| Formula | Symmetry | Case | Method | Remark | Result | measured |
|---|---|---|---|---|---|---|
| HfSnSe₃ | P2₁/m | 2D slab, layer number N = 1 | N12-SX | - | CBM depth below vacuum 4.45 eV | - |
| La2CoPtO6 | P21/c | - | PBEsol+DMFT | - | largest lasting magnetic moment of any d shell in the paramagnetic regime 2.752 μ_B; maximum equal-time d-shell moment 2.807 μ_B | - |
| K₃NO₃ | I4cm | sulfur at the oxygen position (6-fold site), sublattice concentration 1/12 | AM05 | - | computed width of the largest electronic gap close to EF 1.959 eV; computed HOMO-LUMO gap 0.385 eV | - |
| Sc₈GeAs₅ | I4̄ | lutetium at the scandium position (site 2 of 2), sublattice concentration 1/16 | DFT-HSE06 | - | electronic DOS in a window of about ±0.4 eV centered on the Fermi energy 0.757 states/eV per atom | - |
| Bi₂Sr₃Se₆ | R3̄m | germanium at the bismuth position, sublattice concentration 1/6 | rVV10 | - | substitution energy 1.09 eV | - |
| In₂Si₂O₇ | Fd3̄m | chromium at the silicon position, sublattice concentration 1/8 | DFT-PBEsol | - | total spin moment per cell 2 μ_B; highest spin magnetic moment among all atomic sites 1.739 μ_B | - |
| SnGe₂ | Imma | (001) facet, H-terminated 6.0 Å slab | DFT-PBEsol | - | ionization potential (IP) 4.42 eV | - |
| Al₂InNAs₂ | Cm | - | DFT-HSE06 | - | electronic DOS in a window of about ±0.2 eV centered on the Fermi energy 0.022 states/eV per atom | - |
| Al₄Cu₃Co | P4/mmm | - | DFT-PBEsol | - | E_f -0.30 eV per atom | - |
| Cu₅Ni₃Pt₂ | P6̄m2 | gold at the platinum position, 16.7% Au doping | DFT-PBEsol | - | electronic DOS in a window of about ±0.4 eV centered on the Fermi energy 1.003 states/eV per atom; highest spin magnetic moment among all atomic sites 0.162 μ_B | - |
| MoW₂Nb₂ | Fmm2 | (010) facet, 4.5 Å thick | DFT (LDA) | doubtful: it includes the strain energy of another functional's geometry | surface energy 3.22 J/m2 | - |
| Pb₄MgS₄Se | C2/m | (110) facet, 11.6 Å thick | TASK | - | CBM depth below vacuum 2.40 eV | - |
| NiCu₃V₄ | Fmm2 | - | DFT-PBEsol | - | electronic DOS in a window of about ±0.4 eV centered on the Fermi energy 0.946 states/eV per atom | - |
| Cr₅B₂P | Fmmm | - | rSCAN | - | electronic DOS in a window of about ±0.4 eV centered on the Fermi energy 0.954 states/eV per atom | - |
| In₄Ir₃CoFe₄Ti₄ | P4̄3m | - | DFT-PBEsol | - | net magnetization 0.02 Bohr magnetons per atom | - |
| Pb₃S₂Te | C2/c | (010) facet, 19.5 Å thick | DFT-r2SCAN | - | CBM depth below vacuum 4.15 eV | - |
| MoWS₃Te | R3m | neutral native molybdenum interstitial, 24 atoms per supercell, pure elements as reference | optB88-vdW | - | formation energy E_f 3.60 eV | - |
| Al₃Ga₅P₅As₃ | Pm | selenium at the phosphorus position (site 5 of 5), sublattice concentration 1/10 | DFT-r2SCAN | - | lattice parameter a 8.001 Å; lattice parameter b 3.918 Å; c 11.15 Å; average distance from the impurity site to the 4 nearest atoms 2.536 Å; relative variation of the volume per atom 1.094 % | - |
| Al₃InAs₃Sb | Amm2 | neutral indium antisite on the antimony site, 32 atoms per supercell, pure elements as reference | DFT-PBEsol | - | formation energy E_f 2.18 eV | - |
| AuSr₄N₂I | R3̄m | neutral missing strontium atom (site 2 of 2), 32 atoms per supercell, pure elements as reference | DFT-r2SCAN | - | formation energy E_f 4.12 eV | - |
| As₅Te₇I | P1 | selenium at the arsenic position (site 1 of 5), sublattice concentration 1/10 | r2SCAN+D3(BJ) | - | computed HOMO-LUMO gap 0.000 eV | - |
| La3RhO7 | Cmcm | - | DFT-PBEsol | - | ρ 6.806 g cm⁻³; average distance from each atom to its closest neighbor 2.127 Å; lattice parameter a 11.15 Å; lattice parameter b 7.334 Å; c 7.540 Å; average distance between Rh and its 6 nearest neighbours 1.973 Å | - |
| Ti₄C₃Bi | R3̄m | (112̄0) facet, 6.3 Å thick | DFT (LDA) | - | vacuum work function 3.56 eV | - |
| fluorite NpO₂ | - | - | DFT-PBEsol | - | lattice parameter a 5.327 Å | a = 5.43 Å (fluorite, 298 K) |